First-principles data

compound & space group & functional & computed VBM–CBM gap [eV] \\
\hline
GeSi5 & Imm2 & HSE06 & 1.09 \\